Q: What does r²SCAN give for Y6Al2O [Fm-3m]?
A: The formation enthalpy is -0.89 eV per atom.

Task: estimate the HSE result for Ti$_4$AsSb$_2$Bi [P2/m] (remark: doubtful: it includes the strain energy of another functional's geometry).
Answer: formation enthalpy -0.42 eV per atom

Task: estimate the RPA@r2SCAN result for WMoC$_2$ [P$\bar{6}$m2].
Answer: formation enthalpy -0.20 eV per atom

Q: What does WC give for InAuGeS$_4$ [I$\bar{4}$]?
A: The formation enthalpy is -0.32 eV per atom.